formula & symmetry & case & theory & remark & result \\
\hline
monoclinic Sr2CoB2O6 & C2/m & (001) plane strained biaxially by +3% & PBEsol & - & density of states N(E) averaged over approximately EF ± 0.4 eV 0.306 states/eV per atom; spin polarization around the Fermi energy -97.75 %; largest atomic spin magnetic moment 2.586 μ_B; strain energy 16.27 meV per atom; average in-plane normal stress (+ tensile, − compressive) 6.725 GPa \\
rhombohedral Mg3CoO6 & R-3 & - & r2SCAN & doubtful: the cells may be in different spin or electronic states, so their differences needn't come from the stated change & density of states N(E) averaged over approximately EF ± 0.4 eV 0.483 states/eV per atom \\
cubic ordered Au2Zn0.5Cd0.5O4 & F-43m & - & LDA & doubtful: the cells may be in different spin or electronic states, so their differences needn't come from the stated change & density of states N(E) averaged over approximately EF ± 0.4 eV 0.885 states/eV per atom \\
trigonal ordered PtS0.6Se1.2Te0.2 & P3m1 & (0001) plane strained biaxially by +0.75% & r2SCAN+D3(BJ) & - & density of states N(E) averaged over approximately EF ± 0.4 eV 0.248 states/eV per atom; strain energy 1.292 meV per atom; average in-plane normal stress (+ tensile, − compressive) 1.318 GPa \\
orthorhombic ordered Hf0.5Ti0.5VGe & Cmmm & - & PBEsol & - & density of states N(E) averaged over approximately EF ± 0.4 eV 0.623 states/eV per atom; relative energy E_rel (reference: I4mm ordering) 1.765 meV per atom \\
monoclinic CuSnSiP3 & Cm & - & PBEsol & - & density of states N(E) averaged over approximately EF ± 0.4 eV 0.169 states/eV per atom \\
orthorhombic Au2B & Pnnm & under 4 GPa & r2SCAN & - & density of states N(E) averaged over approximately EF ± 0.4 eV 0.293 states/eV per atom \\
monoclinic Ba4Sn2As5 & P2/m & - & PBEsol & - & density of states N(E) averaged over approximately EF ± 0.4 eV 0.476 states/eV per atom \\
rhombohedral Sb4S3 & R-3m & (0001) plane strained biaxially by -1.5% & LDA & - & density of states N(E) averaged over approximately EF ± 0.4 eV 0.119 states/eV per atom \\
orthorhombic IrIn2 & Fddd & -2.25% [100] uniaxial strain & vdW-DF-cx & - & density of states N(E) averaged over approximately EF ± 0.4 eV 0.515 states/eV per atom \\
orthorhombic ScMn2B6 & Immm & moments aligned ferromagnetically & PBEsol & - & density of states N(E) averaged over approximately EF ± 0.4 eV 0.416 states/eV per atom; spin polarization around the Fermi energy 8.08 %; largest atomic spin magnetic moment 0.506 μ_B \\
trigonal WSnSSe2Te & P3m1 & - & rev-vdW-DF2 & - & density of states N(E) averaged over approximately EF ± 0.4 eV 0.265 states/eV per atom \\
Li2GaMnSe4 & P2/m & spins alternating (100) planes & LDA & - & density of states N(E) averaged over approximately EF ± 0.4 eV 0.413 states/eV per atom; largest atomic spin magnetic moment 3.545 μ_B \\
W2Ti2S3Te5 & P3m1 & - & HSE06 & - & density of states N(E) averaged over approximately EF ± 0.4 eV 0.213 states/eV per atom \\
trigonal PtSn2Nb2S10 & P-3m1 & - & r2SCAN+D3(BJ) & - & density of states N(E) averaged over approximately EF ± 0.4 eV 0.259 states/eV per atom \\
Co3Ga2SnGe & C2/c & spins ferromagnetic & BEEF-vdW & - & density of states N(E) averaged over approximately EF ± 0.4 eV 0.584 states/eV per atom; spin polarization around the Fermi energy -5.96 %; largest atomic spin magnetic moment 0.559 μ_B \\
trigonal Ni2Cu4Al9 & P-3m1 & - & optB88-vdW & - & density of states N(E) averaged over approximately EF ± 0.4 eV 0.241 states/eV per atom \\
rhombohedral Zr6O3N & R-3 & - & r2SCAN & - & density of states N(E) averaged over approximately EF ± 0.4 eV 0.376 states/eV per atom; relative energy E_rel (reference: R3 ordering) 3.224 meV per atom \\
C7H6N2S8 & C2 & - & LDA & doubtful: a missing or small moment may come from starting with too little spin, or none & density of states N(E) averaged over approximately EF ± 0.4 eV 0.126 states/eV per atom \\
trigonal ordered SnReSe2.5Te1.5 & P3m1 & - & HSE12s & doubtful: the average over energy may be far from the value at the Fermi level itself, and can even change the other way & density of states N(E) averaged over approximately EF ± 0.4 eV 0.325 states/eV per atom \\
orthorhombic ZrRuSi & Pnma & -1.2% [001] uniaxial strain & BEEF-vdW & - & density of states N(E) averaged over approximately EF ± 0.4 eV 0.514 states/eV per atom \\
orthorhombic ordered PtGe0.5Sn0.5 & Amm2 & - & HSE06 & - & density of states N(E) averaged over approximately EF ± 0.4 eV 0.333 states/eV per atom \\
triclinic C10Br22 & P-1 & - & r2SCAN & - & density of states N(E) averaged over approximately EF ± 0.4 eV 0.160 states/eV per atom \\
monoclinic NbWSe5 & P2_1/m & - & TM & - & density of states N(E) averaged over approximately EF ± 0.4 eV 0.203 states/eV per atom \\
monoclinic HfTi2Zn2Al2 & P2/m & - & HSE06 & - & density of states N(E) averaged over approximately EF ± 0.4 eV 0.521 states/eV per atom \\
rhombohedral Pb4Si3 & R3m & - & MS-B86bl & - & density of states N(E) averaged over approximately EF ± 0.4 eV 0.290 states/eV per atom \\
monoclinic V2MoO8 & C2/m & - & SOGGA & - & density of states N(E) averaged over approximately EF ± 0.4 eV 0.168 states/eV per atom \\
orthorhombic LaPdZn & Pnma & -1% [001] uniaxial strain & r2SCAN+SOC & - & density of states N(E) averaged over approximately EF ± 0.4 eV 0.639 states/eV per atom \\
orthorhombic NbTa5Mo6 & Immm & at the lattice parameters of NbW5Mo6 & PBEsol & - & density of states N(E) averaged over approximately EF ± 0.4 eV 0.648 states/eV per atom \\
trigonal ZrV2Se4Te2 & P3m1 & without spin polarization & rev-vdW-DF2 & - & density of states N(E) averaged over approximately EF ± 0.4 eV 0.760 states/eV per atom; relative energy vs. FM start 69.99 meV per V atom \\
Fe2Pd8Ni & C2/m & - & TM & - & density of states N(E) averaged over approximately EF ± 0.4 eV 0.915 states/eV per atom; spin polarization around the Fermi energy -47.70 %; largest atomic spin magnetic moment 3.268 μ_B \\
trigonal Ta2WVS8 & P3m1 & - & mBEEF & doubtful & density of states N(E) averaged over approximately EF ± 0.4 eV 0.365 states/eV per atom; spin polarization around the Fermi energy 3.62 % \\